Computed values

1. Re (space group #194), migration of the F interstitial: RPBE on rescaled r²SCAN geometries (remark: not checked against measurements; reaching this path from the most stable site may cost more) 3D migration energy barrier Em without zero-point correction 1.40 eV, 3D diffusion barrier with r2SCAN zero-point correction 1.36 eV
2. IrO2 (space group #136), migration of the N interstitial, resting state: N_O + kicked-out O: r²SCAN+rVV10 on rescaled r²SCAN geometries (remark: not checked against measurements) 3D migration energy barrier Em without zero-point correction 2.38 eV, 3D diffusion barrier with r2SCAN zero-point correction 2.31 eV
3. Al (space group #225), migration of the He interstitial: r²SCAN+rVV10 on rescaled r²SCAN geometries (remark: not checked against measurements) 3D migration energy barrier Em without zero-point correction 0.15 eV, 3D diffusion barrier with r2SCAN zero-point correction 0.11 eV
4. TaSi2 (space group #180), migration of the P interstitial, along the migration path, P displaces a host Si atom and occupies its site: r²SCAN+rVV10 on rescaled r²SCAN geometries (remark: not checked against measurements) 3D migration energy barrier Em without zero-point correction 0.94 eV, 3D diffusion barrier with r2SCAN zero-point correction 0.92 eV
5. Ta5N6 (space group #193), migration of the O interstitial: r²SCAN (remark: not checked against measurements; the real crystal is probably full of vacancies, unlike this ideal one; a lower path may have been missed) 3D migration energy barrier Em without zero-point correction 2.41 eV, activation barrier for 3D migration including zero-point vibrational energy 2.40 eV
6. CoSi2 (space group #225), migration of the O interstitial: PBEsol on rescaled r²SCAN geometries (remark: not checked against measurements; one hop wasn't confirmed by a DFT saddle, so a barrier may be higher) 3D migration energy barrier Em without zero-point correction 0.98 eV, 3D diffusion barrier with r2SCAN zero-point correction 0.97 eV
7. MoN (space group #62), migration of the F interstitial: PBEsol on rescaled r²SCAN geometries (remark: not checked against measurements; the small cell strains the saddle, raising its energy) 3D migration energy barrier Em without zero-point correction 2.69 eV, 3D diffusion barrier with r2SCAN zero-point correction 2.67 eV
8. TiSi2 (space group #63), migration of the N interstitial: r²SCAN+rVV10 on rescaled r²SCAN geometries (remark: not checked against measurements; an unconverged hop may be higher) 3D migration energy barrier Em without zero-point correction 1.51 eV, 3D diffusion barrier with r2SCAN zero-point correction 1.49 eV
9. HfN (space group #225), migration of the P interstitial, resting state: P_N + kicked-out N: r²SCAN+rVV10 on rescaled r²SCAN geometries (remark: not checked against measurements; the small cell strains the interstitial, raising its energy; the small cell strains the saddle, raising its energy) 3D migration energy barrier Em without zero-point correction 3.24 eV, 3D diffusion barrier with r2SCAN zero-point correction 3.21 eV
10. TiSi (space group #62), migration of the I interstitial, resting state: I_Si + kicked-out Si: r²SCAN (remark: not checked against measurements; the lowest interstitial has a host atom off its site, which may take a high barrier to reach; in the undisturbed crystal it would dissolve less, bind to vacancies much more strongly and perhaps move faster; the small cell strains the interstitial, raising its energy; the small cell strains the saddle, raising its energy) 3D migration energy barrier Em without zero-point correction 2.59 eV, activation barrier for 3D migration including zero-point vibrational energy 2.59 eV
11. IrSi (space group #62), migration of the S interstitial, along the migration path, S displaces a host Si atom and occupies its site: RPBE on rescaled r²SCAN geometries (remark: not checked against measurements) 3D migration energy barrier Em without zero-point correction 1.68 eV, 3D diffusion barrier with r2SCAN zero-point correction 1.64 eV
12. NiSi (space group Pnma), I migration by the interstitial mechanism, at rest I takes a site of Si and pushes that atom out: r²SCAN+rVV10 on rescaled r²SCAN geometries (remark: not checked against measurements; the lowest interstitial has a host atom off its site, which may take a high barrier to reach; the small cell strains the interstitial, raising its energy; the small cell strains the saddle, raising its energy) 3D migration energy barrier Em without zero-point correction 2.47 eV, 3D diffusion barrier with r2SCAN zero-point correction 2.45 eV